First-principles data

| crystal | case | functional | remark | result |
|---|---|---|---|---|
| gaseous InI | name: indium monoiodide | binary-encounter-Bethe (BEB) theory on G0W0 levels//ωB97X-D3(BJ) | this method missed its lab check | peak electron-impact total ionization cross section (TICS) 10.7 Å² |
| gaseous InCl(NMe2)2 | name: chlorobis(dimethylamido)indium | binary-encounter-Bethe (BEB) theory on G0W0 levels//ωB97X-D3(BJ) | this method missed its lab check | peak electron-impact total ionization cross section (TICS) 25.0 Å² |
| gaseous ZnMe2(thf) | name: dimethyl(tetrahydrofuran)zinc | binary-encounter-Bethe (BEB) theory on Hartree-Fock orbitals with an ωB97M-V threshold | this method missed its lab check | peak electron-impact total ionization cross section (TICS) 20.0 Å² |
| gaseous Y(vinyl)3 | name: trivinylyttrium | binary-encounter-Bethe (BEB) theory on G0W0 levels//ωB97X-D3(BJ) | not checked against measurements | peak electron-impact total ionization cross section (TICS) 21.3 Å²; electron energy at which the ionization cross section peaks 68 eV |
| gaseous MoH6 | name: molybdenum hexahydride | binary-encounter-Bethe (BEB) theory on G0W0 levels//ωB97X-D3(BJ) | not checked against measurements | peak electron-impact total ionization cross section (TICS) 8.89 Å²; electron energy at which the ionization cross section peaks 64 eV |
| gaseous CH2(SiMe3)2 | name: bis(trimethylsilyl)methane | binary-encounter-Bethe (BEB) theory on G0W0 levels//ωB97X-D3(BJ) | this method missed its lab check | peak electron-impact total ionization cross section (TICS) 29.6 Å² |
| gaseous C6H5F | name: fluorobenzene | binary-encounter-Bethe (BEB) theory on G0W0 levels//ωB97X-D3(BJ) | this method missed its lab check | peak electron-impact total ionization cross section (TICS) 14.2 Å² |
| gaseous InMe2(OSiH3) | name: dimethyl(siloxo)indium | binary-encounter-Bethe (BEB) theory on Hartree-Fock orbitals with an ωB97M-V threshold | this method missed its lab check | peak electron-impact total ionization cross section (TICS) 15.1 Å² |
| gaseous ZnEt(NCO) | name: ethyl(isocyanato)zinc | binary-encounter-Bethe (BEB) theory on G0W0 levels//ωB97X-D3(BJ) | this method missed its lab check | peak electron-impact total ionization cross section (TICS) 13.4 Å² |
| gaseous YCp2H | name: bis(cyclopentadienyl)hydridoyttrium | binary-encounter-Bethe (BEB) theory on G0W0 levels//ωB97X-D3(BJ) | not checked against measurements | peak electron-impact total ionization cross section (TICS) 29.4 Å²; electron energy at which the ionization cross section peaks 69 eV |
| gaseous SiH3(hmds) | name: (bis(trimethylsilyl)amino)silane | binary-encounter-Bethe (BEB) theory on Hartree-Fock orbitals with an ωB97M-V threshold | this method missed its lab check | peak electron-impact total ionization cross section (TICS) 29.0 Å² |
| gaseous AlMe2 | name: dimethylaluminium | binary-encounter-Bethe (BEB) theory on Hartree-Fock orbitals with an ωB97M-V threshold | this method missed its lab check | peak electron-impact total ionization cross section (TICS) 9.81 Å² |